Computed values

compound; system; method; remark; result
clean α-Al2O3(1-102) surface; "S atom (in C2H5S; bonded to C, and to Al of the surface; accepting an H bond from O) of reacted EtSH (split into C2H5S (on Al) and H (on O)), coverage 0.82 per nm²"; r²SCAN ΔSCF on r²SCAN+rVV10 geometries; "not checked against measurements; other products may be lower"; "S 2p3/2 CLS (ref. S bonded to H and C in EtSH gas) -2.50 eV; initial-state part of the S 2p3/2 shift (relative to S bonded to H and C in gaseous EtSH) -0.93 eV; final-state (screening) part of the S 2p3/2 shift (relative to S bonded to H and C in gaseous EtSH) -1.57 eV"
bare Si0.5Ge0.5(100), with buckled dimers (p(2×2)); "surface Si atom (bonded to 3 Ge, and to F of the adsorbate; 0.5 Å below the adsorbate-free surface's top heavy atom) beside reacted BF3 (split into BF2 (on Ge) and F (on Si)), coverage 0.82 per nm²"; r²SCAN ΔSCF on r²SCAN+rVV10 geometries; "its lab check passed, but had no case like this; one random arrangement of the alloy; other products may be lower"; "Si 2p3/2 core-level binding energy (CLBE, from the surface's pre-adsorption vacuum level, aligned to one measured peak) 105.27 eV; Si 2p3/2 chemical shift referenced to the substrate's own Si 2p3/2 line 1.06 eV; Si 2p3/2 initial-state shift vs. the substrate line 0.72 eV; screening component of the substrate-referenced silicon 2p3/2 binding-energy shift 0.34 eV"